DFT results

Crystal & Symmetry & measured & Theory & Result \\
\hline
HfRhSi & No. 189 & - & PBEsol & net magnetization 0.00 μB per atom \\
zinc-blende AlN & - & AlN (P63mc): formation enthalpy -318 kJ/mol (298.15 K) & HSE06 & formation energy per atom -1.49 eV/atom \\